Simulation summary

compound  symmetry  method  lattice constant a [angstrom]  c [angstrom]  D_calc [g/cc]  average distance from each atom to its closest neighbor [angstrom]  distance from tungsten to the closest atom in its first coordination shell [angstrom]  maximum first-shell bond length around tungsten [angstrom]
TiWRu2  P4/mmm  DFT-PBEsol  2.957  6.547  12.58  2.623  2.725  3.274